Simulation summary

| crystal | symmetry | case | theory | remark | result |
|---|---|---|---|---|---|
| Zr2Cu2Si2AsP | P4mm | - | DFT (PBEsol) | - | average volume per atom 15.3 Å³ per atom |
| trigonal Hf<sub>2</sub>ZrSe<sub>4</sub>Te<sub>2</sub> | No. 156 | - | r²SCAN+D3(BJ) | - | calculated density 6.930 g/cc; ⟨d<sub>NN</sub>⟩ 2.721 Å; lattice constant a 3.826 Å; lattice parameter c 19.27 Å; mean bond length between the Zr site and its 6 nearest neighbours 2.786 Å |
| orthorhombic ordered CaSe<sub>0.25</sub>S<sub>0.5</sub>Te<sub>0.25</sub> | No. 47 | - | PET-MAD-S 1.6 (machine-learned potential) | - | formation energy -2.25 eV/atom |
| LaAuO2 | R-3m | - | GW (G0W0 from r²SCAN) | - | computed E<sub>g</sub> (direct) 3.725 eV |
| monoclinic Cs<sub>3</sub>RbAu<sub>2</sub>HCl | No. 6 | - | r2SCAN meta-GGA | - | average volume per atom 41.9 Å³ per atom |
| CoPdAg2In | P3m1 | +2.4% biaxial strain in the (0001) plane | DFT (PBEsol) | - | net magnetic moment μ 0.39 μB/atom |
| orthorhombic ordered In<sub>0.5</sub>Al<sub>0.5</sub>As<sub>0.5</sub>Sb<sub>0.5</sub> | No. 25 | - | AM05 | - | computed E<sub>gap</sub> 0.17 eV |
| tetragonal ordered CdSe<sub>0.5</sub>Te<sub>0.5</sub> | No. 122 | at a pressure of 0.5 GPa | DFT (PBEsol) | without LO-TO splitting | ω<sub>max</sub>(Γ) 185 cm⁻¹ |
| K4Na2PAs | P-6m2 | - | HISS | without LO-TO splitting | ω<sub>max</sub>(Γ) 177 cm⁻¹ |
| SrPbWMoO8 | I-4 | - | r2SCAN meta-GGA | - | CBM effective mass 1.52 m0 |
| orthorhombic HfGeO<sub>4</sub> (hafnium germanate) | No. 65 | ε<sub>biax</sub> = +3% in the (001) plane, all other strains zero | DFT (PBEsol) | without LO-TO splitting | ω<sub>max</sub>(Γ) 725 cm⁻¹ |
| trigonal CdBe<sub>7</sub>S<sub>5</sub>Se<sub>3</sub> | No. 156 | - | DFT (PBEsol) | - | average volume per atom 16.3 Å³ per atom |
| LaWN2 | P4/mmm | - | PET-OMat-S (machine-learned potential) | - | bulk modulus B<sub>0</sub> 169 GPa |
| AgBSe2 | C2/c | - | DFT (PBEsol) | - | average volume per atom 20.7 Å³ per atom |
| CdZn5STe5 | Cm | - | PET-OMAD-S (machine-learned potential) | - | Debye temperature (elastic) 217.7 K |
| Mg3ZnIn2 | P4/mmm | - | PET-OMat-S (machine-learned potential) | doubtful: it relaxed to a cell whose proportions differ from the given one's by over 8% | average volume per atom 21.7 Å³ per atom |